Calculated properties

Pb4S3O5 (space group P1) by LDA (remark: doubtful: the cell and its end members may not have kept one structure) -> formation energy referenced to the Pbcn phases of PbO2 and PbS2 236.6 meV per atom